Computed values

Formula & System & Method & Remark & Result \\
\hline
2H-tungsten(IV) selenide & titanium substituting for tungsten (TiW), net magnetization 0 μB (q = 0), 1 μB (q = -1) & HISS & the spin is unsure & generalised configuration coordinate offset ΔQ between the 0 and -1 charge states 1.39 amu^½ Å; largest shift in atomic position between the relaxed 0 and -1 charge states 0.06 Å \\
monoclinic zirconium oxide & tungsten substituting for zirconium (WZr), charge 0, spin 1, about C1 symmetry, nucleus: O with 2 Zr at 2.05 to 2.13 Å and 1 W at 2.06 Å, 2.06 Å from the atom with the most spin & DFT-HSE06 & - & ¹⁷O A-tensor eigenvalue of smallest magnitude 2.71 MHz; ¹⁷O HFC principal value Aii (second largest in magnitude) -3.07 MHz; largest-magnitude principal value of the ¹⁷O hyperfine tensor 7.56 MHz; core spin-polarisation contribution to A_iso(¹⁷O) 2.19 MHz \\